Task: estimate the DFT (r2SCAN) result for Ca3Pb6BiSb2 [C2/m].
Answer: B_0 43 GPa

Q: What does DFT (PBEsol) give for B2Al3P2As3 [#160]?
A: The B_0 is 92 GPa.

Q: What does DFT (PBEsol) give for RbCd2BO3Cl2 [#155]?
A: The B_0 is 23 GPa.

Q: What does DFT (PBEsol) give for LaAuAl [#12]?
A: The B_0 is 56 GPa.

Task: estimate the SevenNet-0 (machine-learned potential) result for BaCaOSe [#186].
Answer: B_0 44 GPa

Q: What does DFT (PBEsol) give for Mg4Nb2Pd3Au3 [I4/mmm]?
A: The B_0 is 126 GPa.

Task: estimate the HSE12 result for LiAgZnIn [F-43m].
Answer: B_0 59 GPa

Q: What does DFT (PBEsol) give for La4Au2O [I4/mmm]?
A: The B_0 is 75 GPa.